Computed values

We ran r2SCAN meta-GGA on TaRu3C (Pm-3m) and found that its ΔEf is -0.08 eV per atom.

We ran r2SCAN meta-GGA on UMnSi3 (I4mm) and found that its ΔEf is -0.31 eV per atom.

We ran GGA-PBE on K2CuAlSb2 (Pmma) (without spin polarization) and found that its volume is 32.0 A^3/atom.

We ran r2SCAN+U on MnVO4 (P-1) and found that its site magnetic moment (max.) is 3.28 μB, its magnetisation μ0M is 0.00 T and its E(lowest non-FM order) − E(FM) is -26 meV per magnetic atom.

When NaCaAl4 (F-43m) is calculated with r2SCAN meta-GGA, the net magnetic moment μ is 0.00 μB per atom.

We ran r2SCAN+rVV10 on CsCu2IBr2 (Cmcm) and found that its volume is 29.9 A^3/atom.

When V3AsSe3 (P63/m) is calculated with r2SCAN meta-GGA, the net magnetic moment μ is 0.00 μB per atom.

When Ca2NH (Fd-3m) is calculated with HSE06 hybrid DFT, the computed Eg (direct) is 2.48 eV.

When NiAs-type MgTe is calculated with HSEsol, the computed band gap is 1.48 eV. In the lab, MgTe (zincblende, F-43m) shows a band gap of 3.4 eV (direct, low temperature).

We ran r2SCAN+rVV10 on CsInBiSb (C2/m) and found that its incompressibility is 20 GPa.

When NH4HPCl3 (P21) is calculated with r2SCAN+D4, the ΔEf is -0.63 eV per atom.

We ran r2SCAN+U linear response on NiFe3O5F (P21) (transition: Néel) and found that its linear-response MFA antiferromagnetic transition temperature T_N is 864 K, its θCW (linear response) is -771 K, its spin-wave bandwidth (linear response) is 109 meV and its linear-response magnon speed is 30.6 km s⁻¹.

When Zr4CrSi3 (I4/mcm) is calculated with r2SCAN meta-GGA, the computed band gap is 0.00 eV.

When MnNiP (P4/nmm) is calculated with r2SCAN meta-GGA, the volume is 12.2 A^3/atom.

When KTlBr2 (R-3m) is calculated with r2SCAN+rVV10, the density is 4.71 g/cc, the energy relative to competing phases is 19 meV per atom and the cohesion energy is 3.01 eV per atom.

We ran r2SCAN+rVV10 on AlCr2SeCl5 (Cm) and found that its density is 3.04 g/cc, its energy relative to competing phases is 106 meV per atom and its cohesion energy is 3.64 eV per atom.